First-principles data

formula, case, method, closest-contact distance between adsorbate S and surface F atoms not bonded to each other [Å], largest change in S-H bond length on adsorption [Å]
"H2S adsorbed on fluorinated MgO(111), with 13.1 bridging F per nm²", "molecular adsorption, coverage 1.09 nm⁻²", r2SCAN+rVV10, 3.10, 0.001